* NiSc2O5 (P-1): r2SCAN+U formation enthalpy -2.69 eV/atom
* Sr3PbPoTe3 (Pm-3m): r2SCAN+rVV10 formation enthalpy -1.57 eV/atom
* MgMoO4 (#63), treated as non-magnetic: r²SCAN formation enthalpy -2.48 eV/atom; vs experimental value: MgMoO4 (C2/m): formation enthalpy = -329.9 kcal/mol (298 K)
* NbNi2As3 (#187): r2SCAN+rVV10 formation enthalpy -0.50 eV/atom
* RuNb2O7 (#12): r2SCAN+rVV10 formation enthalpy -2.32 eV/atom
* Zr2AgSi (#139): r²SCAN formation enthalpy -0.32 eV/atom
* Sr3RhO5 (#15): r²SCAN formation enthalpy -2.36 eV/atom
* La2SiN2S2 (#2): r2SCAN+rVV10 formation enthalpy -1.93 eV/atom
* YReNSeF2 (#2): r2SCAN+rVV10 formation enthalpy -2.32 eV/atom
* CuSc2O3(TeO3) (#7): r2SCAN+rVV10 formation enthalpy -2.40 eV/atom
* Zr2GeO2 (#139): r²SCAN formation enthalpy -2.40 eV/atom
* Y6Fe3Ni (#166): r²SCAN formation enthalpy 0.06 eV/atom
* MgCdSi (#6): r²SCAN formation enthalpy -0.03 eV/atom
* Be3Te8SeO16F12 (#6): vdW-DF-cx formation enthalpy -1.73 eV/atom
* Sr2MnN3 (#63): r²SCAN formation enthalpy -0.83 eV/atom
* BaIn2Sn2Sb2 (R-3m): r2SCAN+rVV10 formation enthalpy -0.47 eV/atom
* TiWN3 (#148), treated as non-magnetic: r²SCAN formation enthalpy -0.92 eV/atom
* hcp Mn (P63/mmc), no spin: r²SCAN formation enthalpy 0.54 eV/atom; vs experimental value: Mn (β, P4332): formation enthalpy = 2 kJ/mol (298 K)
* AgRuPO5 (I4/mmm): r2SCAN+rVV10 formation enthalpy -1.34 eV/atom
* La2MgSi2 (#127), treated as non-magnetic: r²SCAN formation enthalpy -0.72 eV/atom
* Ba3WInP4 (P21/c): r²SCAN formation enthalpy -0.88 eV/atom
* SnSiF (#1), treated as non-magnetic: r2SCAN+rVV10 formation enthalpy -1.32 eV/atom
* VPd5Cu2 (#123): r²SCAN formation enthalpy -0.21 eV/atom
* ErFe4Si2 (#58), treated as non-magnetic: r²SCAN formation enthalpy -0.12 eV/atom
* MgIn2Ga (I4/mcm): r²SCAN formation enthalpy -0.06 eV/atom
* CoGe2S4 (C2): r²SCAN formation enthalpy -0.29 eV/atom
* perovskite BaZrS3: r2SCAN+rVV10 formation enthalpy -2.16 eV/atom
* NbFe12Co3Be32 (#119): r²SCAN formation enthalpy -0.22 eV/atom
* Zr3TiOs3Si2 (#189): r²SCAN formation enthalpy -0.77 eV/atom
* Co2NiZnGa2 (P-3m1): r²SCAN formation enthalpy -0.21 eV/atom
* Ta2MoC2 (P4/nmm): r²SCAN formation enthalpy -0.56 eV/atom
* K3NaNp2O6 (#12): r²SCAN formation enthalpy -2.65 eV/atom